| Crystal | Symmetry | Method | CIE L* | a* (CIELAB colour) | CIELAB b* | Chroma in the CIE L*a*b* colour space |
|---|---|---|---|---|---|---|
| intermetallic SrPdCuGa2 | No. 119 | r2SCAN | 86 | -6 | 11 | 13 |